Simulation summary

## H-terminated Si(110) except at the reaction site, reaction GeH4(g) → GeH3* + H* (dissociative adsorption) at two top atoms that surface each other across a trough (bare Si and bare Si), in-plane supercell area 1.25 nm²
r2SCAN+rVV10 results
remark: the saddle may be that of another motion
d(Ge–Si) at the TS (bond formed): 3.48 angstrom
d(H–Si) at the TS (bond formed): 1.72 angstrom
TS bond length of the Ge–H bond that is cleaved: 1.66 angstrom
lower bound on the imaginary vibrational wavenumber of the transition state: 49 cm⁻¹

## clean Ge(001)-(2×1) capped with a single atomic layer of Si, reaction GeH4(g) → GeH3* + H* (dissociative adsorption) at the two atoms of one dimer (bare Si and bare Si), in-plane supercell area 2.56 nm²
r2SCAN+rVV10 results
d(Ge–Si) at the TS (bond formed): 2.99 angstrom
d(H–Si) at the TS (bond formed): 1.60 angstrom
TS bond length of the Ge–H bond that is cleaved: 1.80 angstrom
lower bound on the imaginary vibrational wavenumber of the transition state: 215 cm⁻¹

## clean Si(001)-(2×1) with one Ga substituted at the closest like top-layer site that is not bonded to the reaction site, reaction GeH4(g) → GeH3* + H* (dissociative adsorption) at the two atoms of one dimer (bare Si and bare Si), in-plane supercell area 2.36 nm²
r2SCAN+rVV10 results
d(Ge–Si) at the TS (bond formed): 2.99 angstrom
d(H–Si) at the TS (bond formed): 1.60 angstrom
TS bond length of the Ge–H bond that is cleaved: 1.80 angstrom
lower bound on the imaginary vibrational wavenumber of the transition state: 235 cm⁻¹

## clean Si(001)-2×1 having a lone carbon atom in the subsurface position just under the site, reaction GeH4(g) → GeH3* + H* (dissociative adsorption) at the two atoms of one dimer (bare Si and bare Si), in-plane supercell area 2.36 nm²
r2SCAN+rVV10 results
d(Ge–Si) at the TS (bond formed): 3.15 angstrom
d(H–Si) at the TS (bond formed): 1.62 angstrom
TS bond length of the Ge–H bond that is cleaved: 1.77 angstrom
lower bound on the imaginary vibrational wavenumber of the transition state: 207 cm⁻¹

## H-precovered Si0.25Ge0.75(001)-(2×1), reaction site excepted, reaction Ge2H6(g) → GeH3* + GeH3* (dissociative adsorption) at the two atoms of one dimer (bare Si and bare Si), in-plane supercell area 2.51 nm²
r2SCAN+rVV10 results
remark: one random arrangement of the alloy
distance between Ge and Si at the transition state, the shorter of two bonds the reaction forms: 2.75 angstrom
TS bond distance Ge-Si, longer of the two bonds formed in the reaction: 2.96 angstrom
transition-state interatomic distance of the Ge–Ge bond broken in the reaction: 2.62 angstrom
lower bound on the imaginary vibrational wavenumber of the transition state: 214 cm⁻¹